DFT results

At the r²SCAN level, W migration by the interstitial mechanism in cubic Sc2O3 (space group Ia-3) (path: the lowest for long-range travel, charge +2) (remark: a rival form or path lies close; the supercell may bias an open shell's anisotropy; not checked against measurements) shows a diffusion barrier at -1.5% volume change under isotropic (hydrostatic) strain of 2.711 eV, a diffusion barrier at +1.5% volume change under isotropic (hydrostatic) strain of 2.772 eV, an activation energy for migration in the most favorable orientation, (001) biaxial strain of -2% of 2.447 eV, an activation energy for migration in the most favorable orientation, (001) biaxial strain of +2% of 2.518 eV, a lowest migration barrier over all orientations with uniaxial stress along [110] giving -1% strain of 2.636 eV and a lowest migration barrier over all orientations with uniaxial stress along [110] giving +1% strain of 2.668 eV.